Calculated properties

[DFT-HSE06] Cs2MgI2Cl2 (I4/mmm), -0.75% uniaxial strain along [100]: theoretical band gap = 4.49 eV
[optPBE-vdW] Bi4Se4IBr2Cl (Cm): theoretical band gap = 1.21 eV
[DD-RSH-CAM] BaCaOS (No. 186): theoretical band gap = 5.66 eV
[DFT-HSE06] YNi2Si2 (No. 139), biaxially strained by -2% in the (110) plane: theoretical band gap = 0.00 eV
[HISS] K4SeSO6 (No. 156): theoretical band gap = 6.42 eV
[r2SCAN+rVV10] HfTaN2 (No. 141): theoretical band gap = 0.00 eV
[DD-PBE0] RbLiCdSe2 (No. 119), at the lattice parameters of RbLiCdS2: theoretical band gap = 2.82 eV
[DFT-PBEsol] CaZnGa2Al (No. 119), biaxially strained by +1.5% in the (001) plane: theoretical band gap = 0.00 eV
[GW (G₀W₀@PBEsol)] Ca3Ga2O6 (No. 139): theoretical band gap = 3.31 eV
[HSE06+D3(BJ)] 1T-SnSe2, 4 GPa: theoretical band gap = 0.90 eV; vs lab value: SnSe2 (P-3m1): band gap = 1.0 eV (n-type)
[DFT-HSE06] TaRh2Ga (No. 139): theoretical band gap = 0.00 eV
[HSEsol] RhIrNi2Al4 (No. 25): theoretical band gap = 0.00 eV
[rMGGAC] NaSr2O6I (R-3): theoretical band gap = 3.98 eV
[DFT-PBEsol] Ba2CuAgC (P4/mmm): theoretical band gap = 0.00 eV
[DFT-HSE06] ordered Sn0.375Si0.125Ge0.5 (No. 8), 1 GPa: theoretical band gap = 0.00 eV
[DFT-HSE06] BaSr2NiS4 (No. 15) (remark: not the ground state): theoretical band gap = 1.89 eV
[r2SCANh] antifluorite Li2O, biaxially strained by +0.8% in the (110) plane: theoretical band gap = 6.54 eV; vs lab value: unstrained Li2O (Fm-3m): band gap = 8.0 eV (single crystal)
[PBEsol+D3(BJ)] RbAu3Te2 (No. 164) (remark: doubtful: it relaxed to a cell whose proportions differ from the given one's by over 8%): theoretical band gap = 0.66 eV
[BEEF-vdW] rhombohedral Sb2Te3: theoretical band gap = 0.25 eV; vs lab value: band gap = 0.3 eV (300 K)
[HISS+SOC] ordered Sn0.1Ge0.2Si0.7 (No. 160): theoretical band gap = 0.56 eV
[TASK] Au3VSe4 (No. 215), biaxially strained by -0.75% in the (110) plane: theoretical band gap = 0.70 eV
[DFT-r2SCAN] MgCd2S2Se (No. 44), 1 GPa: theoretical band gap = 1.97 eV
[HISS] Sc2RuIr (Cmmm): theoretical band gap = 0.00 eV
[DFT-HSE06] PtCu5 (No. 10): theoretical band gap = 0.00 eV